r²SCAN predicts that WMoO6 (P3m1) has a computed VBM–CBM gap of 2.52 eV. r²SCAN predicts that ScZr11N16 (Pm) has a net magnetization of 0.00 Bohr magnetons per atom. r²SCAN gives β-Ca2SiO4 (P21/c) a theoretical density of 3.33 g/cc, an energy relative to competing phases of 14 meV atom⁻¹ and a cohesive energy of the solid of 6.20 eV atom⁻¹. In the lab, it shows a density of 3.28 g/cm³ (larnite (β), measured specific gravity). r²SCAN predicts that CsCa2SmCu8Si6As2 (P4/mmm) has a modulus of rigidity of 42 GPa and an E of 105 GPa. PBEsol predicts that Nb2VO3 (P4/mmm) (remark: the magnetic order is undecided) has a net magnetization of 0.05 Bohr magnetons per atom. PBEsol predicts that the (010) surface of NbW2B (Cmcm) has a work function Φ of 5.09 eV. r2SCAN+rVV10, against HSE06's band edges predicts that interstitial H in Mo2SiSe4S2 (Pc) has a defect formation energy of interstitial hydrogen in the +1 charge state for EF at the top of the valence band of 1.23 eV. r2SCAN+rVV10 gives AlTe (P21/c) a formation energy of -0.36 eV atom⁻¹. r²SCAN gives Ta4Ru5Rh (C2/m) a formation energy of -0.44 eV atom⁻¹. PBEsol predicts that LaHf2N3 (P-3m1) has a computed VBM–CBM gap of 0.00 eV. r²SCAN gives Er6MgGe2S14 (P3) a modulus of rigidity of 35 GPa and an E of 90 GPa. the study of a defect (r2SCAN+rVV10, against HSE06's band edges, with one trapped carrier's self-interaction removed) gives P on S's site in Li2BaHfS4 (I-42m) a formation energy of the defect with the Fermi level at mid-gap, under growth conditions that favour it of 1.49 eV. r²SCAN predicts that NaBe6Sc4Si12O36 (P6/m) has a volume of 12.3 A^3/atom. r²SCAN predicts that Be2AsBr (I-42d) has a formation energy of -0.43 eV atom⁻¹. r²SCAN predicts that V7Ir(103) surface (I4/mmm) has a work function Φ of 3.93 eV. r²SCAN predicts that FeRuIrGe (P21/m) has a computed VBM–CBM gap of 0.00 eV.